Calculated properties

crystal & system & functional & remark & result \\
\hline
α-cristobalite SiO$_{2}$(101) with 4.9 single Si-OH groups per nm² & etch step (*O)3SiF + HF(g) + H2O(g) → (*O)2SiF2 + *OH + H2O(g) (HF breaking the Si-O back bond, with H2O as the proton's relay), 1.63 nm² surface cell & rev-vdW-DF2//r2SCAN+rVV10 & not checked against measurements; a better way to the gas may need less & energy change on desorption of the gaseous product 0.47 eV \\
amorphous InGaZnO$_{4}$ with 6.9 OH groups/nm² & surface O atom (bonded to H and Ga, and to In of the adsorbate; donating an H bond to O; 1.7 Å below the adsorbate-free surface's top heavy atom) beside the adsorbed product of the step O-In(NMe2)2* + H2O → O-In(NMe2)(OH)* + HNMe2 (earlier: In(NMe2)3 monomer binds at O-H and loses NMe2 as HNMe2), surface coverage 0.86 nm⁻² & r2SCAN ΔSCF on r2SCAN+rVV10 geometries & its lab check passed, but had no case like this; one small patch, and a learned potential made the glass; the surface is metastable, as it has a lower form; the product may have lower forms & O 1s BE (vs. E$_{vac}$ of the adsorbate-free surface, one-point calibration to experiment) 535.80 eV; O 1s binding energy shift relative to the substrate peak 1.25 eV; O 1s XPS shift due to initial-state effects, measured from the substrate's own peak 0.35 eV; final-state relaxation term in BE(O 1s) − BE(substrate O 1s) 0.90 eV \\
reaction Mo(cyclo[CCHCHCHCH])(Cp)* → Mo(Cp)* + cyclo[CCHCHCHCH]* on Si-terminated Mo3Si(110) & - & r2SCAN+rVV10//rev-vdW-DF2 & the same calculation in rev-vdW-DF2 missed its lab check & E$_{a}$ from the adsorbed reactant 1.04 eV \\
Si-O scission by H$_{3}$PO$_{4}$ (aqueous, HSQ cluster model SiH(OH)$_{2}$-OSiH$_{3}$) & 3 additional explicit water molecules, 1 M etchant, associative pathway, not the lowest path found & PBE0-D3(BJ)/SMD//B3LYP-D4 & this method missed its lab check & Gibbs free energy barrier at 25 °C (largest rise from the reactants or any preceding minimum) 63.4 kJ mol⁻¹ \\